DFT results

* PbNi2Sn2O7 [I4/mmm]: SevenNet-0 (machine-learned potential) (remark: not the ground state; without LO-TO splitting) highest zone-center phonon frequency 701 cm-1
* Ti4O [Pm-3m]: DFT (r2SCAN) volume 14.3 Å³/atom